First-principles data

Crystal & Space group & Functional & Result \\
\hline
NiRhGe2 & Pmc21 & r2SCAN meta-GGA & shear modulus G 69.7 GPa; Young's modulus (Y) 183 GPa; Poisson's ratio (μ) 0.31; mass density 8.96 g/cm3; B 159 GPa; universal elastic anisotropy index 1.8 \\
tetragonal Ga$_{2}$Zn$_{6}$La & P4/mmm & r2SCAN meta-GGA & Ga 4s PDOS per atom integrated over occupied states 1.3; band center ε_4s − E$_{F}$ of occupied Ga states -6.96 eV; Ga 4p PDOS per atom integrated over occupied states 2.9; band center ε_4p − E$_{F}$ of occupied Ga states -3.17 eV \\
tetragonal Co$_{2}$Mn$_{5}$Cr & I4/mmm & r2SCAN meta-GGA & partial DOS of Cr 3d states at E$_{F}$ per eV and Cr atom 0.18; partial DOS of Mn 3d states at E$_{F}$ per eV and Mn atom 0.34; partial DOS of Co 3d states at E$_{F}$ per eV and Co atom 0.11 \\
trigonal PtMnMgO$_{6}$ & P-31c & r2SCAN meta-GGA & magnetic moment per atom 0.11 μ_B/atom \\
orthorhombic Rb$_{2}$S$_{2}$ & Immm & r2SCAN+rVV10 & 11 component of the elastic stiffness tensor in Voigt notation 23.5 GPa; 12 component of the elastic stiffness tensor in Voigt notation 12.0 GPa; 13 component of the elastic stiffness tensor in Voigt notation 10.8 GPa; 22 component of the elastic stiffness tensor in Voigt notation 24.0 GPa; 23 component of the elastic stiffness tensor in Voigt notation 17.7 GPa; 33 component of the elastic stiffness tensor in Voigt notation 30.0 GPa \\
rhombohedral AgPdMgLa & R3m & r2SCAN meta-GGA & nearest-neighbour bond length d(Mg–Pd) 2.74 Å; nearest-neighbour bond length d(Mg–Ag) 2.82 Å; nearest-neighbour bond length d(La–Pd) 3.05 Å \\
tetragonal Zn$_{3}$Rh$_{4}$Si & I4/mmm & r2SCAN meta-GGA & Bader partial charge averaged over Rh sites -0.57 e; Bader partial charge averaged over Zn sites 0.50 e; Bader partial charge averaged over Si sites 0.79 e \\
tetragonal NbZrC$_{2}$ & P4/mmm & r2SCAN meta-GGA & wavelength of the reflectance dip 670 nm; minimum reflectance of the dip 30 % \\
orthorhombic Sn$_{5}$CaSr$_{2}$ & Cmcm & r2SCAN meta-GGA & principal component of the electric field gradient at the strontium site 1.48 ×10²¹ V/m²; η$_{Q}$(Sr) 0.42; size of the Sr NMR quadrupolar coupling C$_{Q}$ 10.9 MHz; highest pure quadrupole resonance frequency of strontium 1.80 MHz; principal component of the electric field gradient at the calcium site -0.73 ×10²¹ V/m²; η$_{Q}$(Ca) 0.44 \\
rhombohedral EuPb$_{2}$I$_{6}$ & R-3m & r2SCAN+rVV10 & ratio of bulk modulus to shear modulus 2.02; longitudinal wave velocity 2.00 km s⁻¹; speed of sound (transverse waves) 1.10 km s⁻¹; average acoustic velocity 1.22 km s⁻¹; θ$_{Debye}$ 104 K; minimum phonon thermal conductivity 0.19 W/(m K) \\
C6H6AgN3O5 & P-1 & r2SCAN+rVV10 & electron effective mass at 3° from the normal to the bc plane 1.6 m₀; m$_{e}$* at 5° from b 6.9 m₀; electron effective mass at 4° from c* 14 m₀ \\
orthorhombic AlY$_{2}$La & Immm & r2SCAN meta-GGA & hyperbolic window width 0.00 eV; average imaginary part of the interband relative permittivity (800–2500 nm) 32 \\